Simulation summary

1. O vacancy plus H close to the interface between amorphous SiO₂ and β-phase Ga₂O₃(2̄01), at a depth of 1.0 Å inside the β-Ga₂O₃, measured from interface 1: hybrid DFT (HSE06) (remark: one site in one model; this method missed its lab check) isotropic Ga-69 hyperfine coupling of the atom with the most spin (charge state 0) 5907.1 MHz
2. 4H-SiC, (Fᵢ + Ti_Si) complex, 4H polytype, charge 0, spin 1/2, on the quasi-cubic site of Si, about Cs symmetry, nucleus: Ti with 1 F at 1.87 Å, 4 C at 1.99 to 2.20 Å and 3 Si at 2.53 to 2.58 Å, part of the defect and with the most spin: PBEsol on HSE06 geometries (remark: transition-metal guests' couplings missed their lab check; this charge is never the stable one; much of the isotropic part may be the PAW potential's error; the orbital term is left out, and may be large) isotropic ⁴⁷Ti hyperfine coupling a 16.6 MHz
3. CH₂CH₂OH adsorbate on Rh(111) precovered with ethylcyclopentadienyl at an areal density of 1.9 nm⁻², A = 1.57 nm²: rev-vdW-DF2 shortest bond from adsorbate C to surface Rh 2.09 Å, shortest bond from adsorbate O to surface Rh 2.30 Å, longest C-H bond length within the adsorbate 1.11 Å, C-C bond length within the adsorbate 1.51 Å, C-O bond length within the adsorbate 1.46 Å, O-H bond length within the adsorbate 0.98 Å
4. the reactant complex of the gas-phase protolysis Ti(OH)2Br2 + H2O → Ti(OH)3Br + HBr, singlet: ωB97X-D3(BJ) Ti-Br distance (bond that the reaction breaks) 2.41 Å, Ti-Br Mayer bond order (bond that the reaction breaks) 0.94, H-O distance (bond that the reaction breaks) 0.97 Å, H-O Mayer bond order (bond that the reaction breaks) 0.95, Ti-O distance (bond that the reaction forms) 2.34 Å, Ti-O Mayer bond order (bond that the reaction forms) 0.31